Computed values

* AlB4N3P2 (Cm): PBEsol density of states within about 0.2 eV of the Fermi level 0.161 states/eV per atom
* BaSrPtGa (R3m): PBEsol (remark: doubtful: two programs disagree under PBEsol) resistivity times mean free path, ρλ (along c) 27.51 10⁻¹⁶ Ω m²
* LaPdZnGe2 (I-4m2), -2% biaxial strain in the (110) plane: r²SCAN strain normal to the (110) plane 2.029 %
* ordered Bi2S2.5Te0.5 (C2/m): PET-OMAD-S (machine-learned potential) energy of formation -0.27 eV/atom